DFT results

When the (110) surface of Heusler TiPd2Sn (space group Fm-3m) (6.8 Å film) is calculated with TM (remark: doubtful: it includes the strain energy of another functional's geometry), the surface energy is 1.68 J m⁻².
We ran DFT-r2SCAN on the (010) surface of Pt5In (space group Cmmm) (6.0 Å film) and found that its work function φ is 5.48 eV.